Simulation summary

PET-MAD (a learned potential) gives a (10-14) grain boundary in Ru with S substituted at both the large- and small-volume sites an energy of segregation per defect of -1.15 eV, a grain boundary formation energy of 0.214 J/m2 and an excess volume per unit grain boundary area of 1.12 Å.
PET-MAD (a learned potential) predicts that a Σ3(112) grain boundary in Mo with C in hole 2 and its tight atom taken out, in a 2-fold cell has an energy of segregation per defect of -0.91 eV and an excess volume per unit grain boundary area of 0.595 Å.
r²SCAN gives a Σ = 3 (112) boundary in copper with oxygen occupying interstice 3 (2-fold cell) an energy of segregation per defect of -0.872 eV, a grain boundary formation energy of 0.232 J/m2, an excess volume per unit grain boundary area of 0.453 Å and a resistance-area product of 0.6248 fΩ m².
PET-MAD (a learned potential) gives a Σ5 twist (100) grain boundary in Cu, second form, with C in hole 1 and C in hole 2 an energy of segregation per defect of -0.531 eV, a grain boundary formation energy of 0.523 J/m2 and an excess volume per unit grain boundary area of 0.617 Å.